According to transition-state theory on r2SCAN+rVV10, H2 adsorbed on surface product of Ru(tmm)(CO)₃ + O-H* → O-Ru(CO)₃(tmm·H)* on a-SiO₂ with 4.1 OH sites per square nanometer (1.45 nm² cell, gas at 10 Pa) (remark: not checked against measurements; one patch of a glass that a learned potential made; the slab has a lower form) has a log10 of the equilibrium fractional coverage by the intact molecule, ignoring reactions (250 °C) of -8.1.